DFT results

Compound  Symmetry  Case  Functional  Remark  Result
Sc3S4  P-1  O substituting for S (5-fold site), 1 in 16  HSE  doubtful: this method may have relaxed the cell to another structure than the given one  substitutional energy -1.05 eV
CuAgRhI6  R3  -  v2-sregTM  -  density of states N(E) averaged over approximately EF ± 0.4 eV 0.787 states/eV per atom